BiSc3N (R-3m) | TM | DOS near E_F (about ±0.4 eV) 0.923 states/eV per atom
Zn3RhCa3 (P-1), Ga dopant on a Zn site (GaZn) (3-fold site), site fraction 1/12 | r2SCAN+SOC | DOS near E_F (about ±0.4 eV) 0.571 states/eV per atom